* Mg2ScO2(BO3) (Cm): r²SCAN net spin moment 0.00 μB/atom